DFT results

crystal, system, functional, remark, mean effective coordination number (ECoN) of Sr, average Sr–ligand distance in the first coordination shell [angstrom], average atoms-in-molecules (AIM) charge on strontium [e], smallest separation between strontium and a vacant oxygen site [angstrom], average change in the vectors between bonded atoms far from any dopant [angstrom]
vacuum-separated ZrO₂ (010) slab containing 6 cation planes and constructed from the non-centrosymmetric orthorhombic structure (space group Pca2_1), "polar axis along c, 2×1 supercell, clean surfaces, 1 Sr substituting for Zr in the second cation layer, 1 O vacancy, both per 54 Å² supercell", r2SCAN+rVV10, not checked against measurements, 7.2, 2.487, 1.60, 2.19, 0.14